Calculated properties

At the r2SCAN with semicore states level, a Zn atom (bonded to 5 O at 1.93 to 2.28 Å) in amorphous In-Ga-Zn oxide (In:Ga:Zn = 2:1:1) (defect-free, quenched sample 3) (remark: such values missed their lab check; a learned potential made the glass) shows a zinc-67 quadrupolar coupling C_Q of -20.2 MHz.
According to PBEsol, the band of the Si-O stretch of OH bonded to Si (mixed with the motion of the slab's own bonds; 3 modes per cell) at the reacting site before the step O-H* + Si(nPr)(OMe)3 → O-Si(nPr)(OMe)2* + MeOH on amorphous SiO2 with 4.1 OH per nm² (1.5 nm² cell) (remark: not checked against measurements; one small patch, and a learned potential made the glass; less sure, as it couples to atoms that were held; rough, from few k-points) has an infrared intensity per cell, sum of the two in-plane polarizations of 490 km/mol.
According to r2SCAN+rVV10 on r2SCAN geometries, an extra Bi atom in amorphous Al2O3 (charge +1, mean over cells) (remark: not checked against measurements; a learned potential made the glass; a lower path may be missing) has a migration barrier over 10 Å from the lowest-energy site of 4.53 eV.
At the r2SCAN level, an O vacancy near the interface of SiO2-on-Si(001) (structure model 2) (distance to interface 1 = 1.4 Å, in a-SiO2, Si coordination number 2) (remark: one site in one model; shallow levels aren't counted) shows a stable charge state throughout the Si band gap of 0.00 e.
At the r2SCAN-D4//ωB97X-D3(BJ) level, electron-impact cracking of HCNH gas to HCN⁺ + H + 2e⁻ (parent molecule: iminomethyl radical) (remark: not checked against measurements) shows a thermochemical onset at 0 K of 14.38 eV.
According to CCSD(T)//ωB97X-D3(BJ), Cu⁻ formation from gaseous Cu(PH3) by electron attachment with loss of neutral PH3 (remark: not checked against measurements) has a thermochemical onset at 0 K of -0.75 eV.
According to transition-state theory with Eckart tunneling on ωB97M-V//ωB97X-D3(BJ), the gas-phase silylation TiCpCl3 + Si2H6 → Ti(SiH3)CpCl2 + SiH3Cl (remark: not checked against measurements) has a common logarithm of the limiting high-pressure reaction probability per collision at 100 °C of -33.9, a common logarithm of the limiting high-pressure reaction probability per collision at 200 °C of -28.2, a common logarithm of the limiting high-pressure reaction probability per collision at 300 °C of -24.4 and a common logarithm of the limiting high-pressure reaction probability per collision at 400 °C of -21.7.
At the r2SCAN level, the Σ9 (221)[1-10] symmetric tilt grain boundary in CsCl-type NiAl (loaded normal to the GB at 0 K, lateral dimensions fixed, 56-site bicrystal, minimum width 4.0 Å, GB spacing 14 Å, 450 eV cutoff, strain relative to the clean bicrystal length, tension positive) (remark: a lower structure of the boundary may exist) shows a normal component of stress at 0% extension of 0.0 GPa, a normal component of stress at 3% extension of 6.9 GPa, a normal component of stress at 6% extension of 12.3 GPa, a normal component of stress at 9% extension of 16.6 GPa, a normal component of stress at 12% extension of 19.6 GPa and a normal component of stress at 15% extension of 21.3 GPa.
According to r2SCAN molecular dynamics, the recoil ejection of F from the surface of initially bare TiN(100), then modified (N replaced by 3 F: 5.6 per nm²) (kick along the outward normal to the F atom, which has 1 F-Ti bond to the surface and lies 0.02 Å below the highest atom, 0.71 nm² cell at 0 K, one trajectory after a recoil of 8.328 eV) (remark: the fragment may still share charge with the slab where its flight was stopped) has an instantaneous restoring force experienced by F at time 54.48 fs of 0.44 eV/Å and an instantaneous restoring force experienced by F at time 66.41 fs of 0.16 eV/Å.
According to HSE06 on r2SCAN geometries, a Zn atom (bonded to 4 O; 3.23 Å from the defect) at an O vacancy holding one H (charge -1; as H on metal; the missing O was bonded to 3 In; nearest metals In at 1.6 Å, In at 2.1 Å, In at 2.2 Å, Ga at 2.9 Å and Ga at 3.5 Å) in non-crystalline InGaZnO4 formed by cooling at 3 kelvin per picosecond (remark: such values missed their lab check; a learned potential made the glass; metals trap two of the electrons, and in HSE06 such forms are almost never as stable as charge +1) has a zinc-67 quadrupolar coupling C_Q of -28.3 MHz.
According to r2SCAN, P on Si's site next to interstitial H in beta-Si3N4 (space group P63/m) (net spin 1 μB at charge +1 and 0 μB at charge 0) (remark: it has rearranged away from the named sites; one charge is never the lowest (negative U); from an extrapolated curve; such barriers missed their lab check, and real ones can be far lower) has an Eb (Marcus), electron capture, q = +1 of 2.07 eV, a classical hole trapping barrier from configuration-coordinate potential energy curves, defect charge 0 before capture of 0.04 eV and a ΔEb for h⁺ capture (Marcus), initial charge state 0 of 0.05 eV.
According to r2SCAN, an O atom (bonded to 1 In, 1 Ga and 1 Zn; 2.97 Å from the defect) at an O vacancy holding one H (charge +1; as H on metal; the missing O was bonded to 2 In and 2 Zn; nearest metals Zn at 1.8 Å, In at 2.2 Å, Zn at 2.6 Å, In at 3.1 Å and Ga at 3.1 Å) in a-In–Ga–Zn–O with cation ratio In:Ga:Zn = 3:1:1 (remark: such values missed their lab check; a learned potential made the glass) has a ¹⁷O C_Q of 4.37 MHz and a quadrupolar asymmetry of 0.71.